* aluminum monophosphide in F4̄3m, Lomer dislocation, Burgers vector 1/2⟨110⟩, line along ⟨110⟩, glide plane (001), core structure: 5/7 ring, dipole array with cores 19 Å apart: DFT-r2SCAN (remark: not checked against measurements; the crystal between the cell's cores is strongly sheared) min. bond angle (Al core) 99 deg, θ_max at the Al core 132 deg, minimum Voronoi atomic volume deviation from the bulk value in the Al dislocation core -10.2 %, max. ΔV/V_bulk of the atomic Voronoi cells at the Al core 23.5 %